crystal; space group; method; remark; hole mass (harmonic mean over directions) [m_e]
ordered Sn0.5Ge0.5S0.5Te0.5; R3m, rhombohedral; revTPSS; doubtful: the gap is so narrow that the bands may be inverted; 0.162